DFT results

Ti2Ir9Ni [#123], neutral nitrogen at an interstitial site, 48-atom supercell
functional: HISS
DOS within ~0.4 eV of EF: 0.514 states/eV per atom

Co3Ag [#187], magnesium substitutional on silver, 1/9 substitution
functional: DFT-PBEsol
DOS within ~0.4 eV of EF: 0.978 states/eV per atom
DOS spin polarization near EF: -54.04 %
total spin magnetic moment of the cell: 41.29 μB
maximum site-projected spin moment: 1.639 μB

Ru3CuAl8 [#12]
functional: DFT (r2SCAN)
DOS within ~0.4 eV of EF: 0.230 states/eV per atom

AuNbS3 [Cmcm]
functional: DFT (r2SCAN)
DOS within ~0.4 eV of EF: 0.064 states/eV per atom

Sc4Rh2CoPd [#166], neutral boron at an interstitial site, 32-atom supercell
functional: r2SCAN+rVV10
remark: doubtful: a missing or small moment may come from starting with too little spin, or none
DOS within ~0.4 eV of EF: 0.572 states/eV per atom

gold, substitutional iridium impurity, 1/27 substitution
functional: r2SCAN+SOC
remark: doubtful
DOS within ~0.4 eV of EF: 0.301 states/eV per atom

Sc2Te [#139]
functional: DFT (r2SCAN)
DOS within ~0.4 eV of EF: 0.857 states/eV per atom

Ti3TaCoAl5 [#99], neutral vacant aluminum site (site 5 of 5), 40-atom supercell
functional: DFT (r2SCAN)
DOS within ~0.4 eV of EF: 0.706 states/eV per atom

LaPd4Pt2Sb [#115]
functional: DFT-PBEsol
DOS within ~0.4 eV of EF: 0.361 states/eV per atom
mixing energy relative to LaPd6Sb and LaPt6Sb in the P4/mmm structure: -12.17 meV per atom

ZrWN [#129]
functional: HSE12
DOS within ~0.4 eV of EF: 0.652 states/eV per atom

CrMn2Si [#123], neutral vacant silicon site, 32-atom supercell
functional: DFT-PBEsol
DOS within ~0.4 eV of EF: 0.908 states/eV per atom

NiCu3Al2 [#156], platinum substitutional on nickel (next to 6 Cu and 6 Ni), 25% Pt-doped
functional: DFT-PBEsol
DOS within ~0.4 eV of EF: 0.462 states/eV per atom
DOS spin polarization near EF: -5.30 %
total spin magnetic moment of the cell: 0.276 μB

PtAl3 [#63], neutral vacant aluminum site (12-fold site), 32-atom supercell
functional: LAK
DOS within ~0.4 eV of EF: 0.281 states/eV per atom

tungsten ditelluride [#31]
functional: rVV10
DOS within ~0.4 eV of EF: 0.286 states/eV per atom

CsRbCd8P4Bi2 [#12]
functional: optPBE-vdW
DOS within ~0.4 eV of EF: 0.133 states/eV per atom

Zr6PtSb2 [#157], bismuth substitutional on antimony, 1/12 substitution
functional: optB88-vdW
DOS within ~0.4 eV of EF: 0.772 states/eV per atom

V3Cr4W [#229]
functional: DFT-PBEsol
DOS within ~0.4 eV of EF: 0.798 states/eV per atom
mixing energy relative to V3W5 and V3Cr5 in the Im-3m structure: 6.859 meV per atom

Zr3Ti5N8 [R-3m]
functional: DFT-PBEsol
DOS within ~0.4 eV of EF: 0.383 states/eV per atom
VRH shear modulus G: 177.0 GPa
Young's modulus (Voigt–Reuss–Hill average): 439.0 GPa
elastic constant C11: 495.7 GPa
elastic constant C12: 142.9 GPa
elastic constant C13: 195.2 GPa

Y4Ir7Ge6 [Im-3m], Sn substituting for Ge, 16.7% Sn
functional: DFT-PBEsol
DOS within ~0.4 eV of EF: 0.370 states/eV per atom

In4AlAs3Sb2 [#160], tellurium substitutional on antimony (next to 4 In), 1/8 substitution
functional: hybrid DFT (HSE06)
remark: doubtful
DOS within ~0.4 eV of EF: 0.111 states/eV per atom

Co7Ni2Cu [#156], manganese substitutional on cobalt (site 5 of 7), 3.57% Mn-doped
functional: OFR2
DOS within ~0.4 eV of EF: 0.890 states/eV per atom
DOS spin polarization near EF: -54.46 %
total spin magnetic moment of the cell: 52.53 μB
maximum site-projected spin moment: 2.845 μB

TaWGeSi3 [#99], zirconium substitutional on tungsten, 1/4 substitution
functional: WC
DOS within ~0.4 eV of EF: 0.270 states/eV per atom

Ag4BiSb [#216]
functional: r2SCAN+rVV10
remark: doubtful
DOS within ~0.4 eV of EF: 0.398 states/eV per atom

Hf4ZrC4N [R3m]
functional: DFT-PBEsol
DOS within ~0.4 eV of EF: 0.164 states/eV per atom